Computed values

## ZnBeTe2 (I-42d), (101) surface, ending in half a plane of Zn over Te, from the bulk band edges
HSE06 results
VBM depth below vacuum: 5.61 eV

## (10-11) 2H-AgCoO2 surface (P6_3/mmc, no. 194), half a layer of Co termination above O, from the bulk band edges
HSE06 results
VBM depth below vacuum: 5.65 eV

## (-111) ordered SnSe1.5S0.5 surface (P-1, no. 2), Se termination above S, from the bulk band edges
HSE06 results
VBM depth below vacuum: 6.52 eV

## BaAgP3O9 (P212121), (011) surface, ending in BaO over O, from the bulk band edges
r2SCAN results
VBM depth below vacuum: 5.44 eV

## (001) BaP4Te2 surface (Pnma, no. 62), Te termination above P, P, BaTe and 2 P, from the bulk band edges
r2SCAN+rVV10 results
VBM depth below vacuum: 5.08 eV

## (001) AgCrF7 surface (Pnma, no. 62), 2 F (out of CrF2) termination above F, Cr (out of CrF2), F, 2 F, F, Ag, Ag, F, 2 F, F, CrF2, F, F and CrF2, from the bulk band edges
HSE06 results
VBM depth below vacuum: 10.44 eV

## (110) Rb2SnAs2 surface (Ibam, no. 72), Rb termination above As, from the bulk band edges
HSE06 results
VBM depth below vacuum: 2.51 eV

## (102) L-SbOF surface (Pnma, no. 62), half a layer of Sb termination above F (out of OF), O and Sb, from the bulk band edges
HSE06 results
VBM depth below vacuum: 5.69 eV

## Li8TaNb7O24 (R3), (11-20) surface, ending in half a plane of O over half a plane of O and 2 O, from the bulk band edges
r2SCAN results
VBM depth below vacuum: 8.46 eV

## (10-11) skutterudite Co2Ge3S3 surface, Ge2S2 termination above GeS2, from the bulk band edges
HSE06 results
VBM depth below vacuum: 5.09 eV

## (001) BeSnSb2 surface (I-42d, no. 122), half a layer of Sb termination above BeSn, from the bulk band edges
r2SCAN+rVV10 results
VBM depth below vacuum: 4.81 eV

## SrLaAgTe3 (Cmcm), (001) surface, ending in half a plane of SrAgTe over Te, from the bulk band edges
HSE06 results
VBM depth below vacuum: 5.29 eV

## Mn3(BO3)2 (Pnnm), (010) surface, ending in O over B, 2 O and 3 Mn, from the bulk band edges
HSE06 results
VBM depth below vacuum: 7.09 eV

## (001) MgGe2O5 surface (P-1, no. 2), half a layer of Ge termination above O, from the bulk band edges
HSE06 results
VBM depth below vacuum: 8.40 eV

## (010) Ba2GeSe2S2 surface (P2_1/m, no. 11), Se termination above Ba2GeS2, from the bulk band edges
HSE06 results
VBM depth below vacuum: 5.83 eV

## (100) CaNbF6 surface (C2/m, no. 12), F termination above CaNbF4, from the bulk band edges
HSE06 results
VBM depth below vacuum: 5.69 eV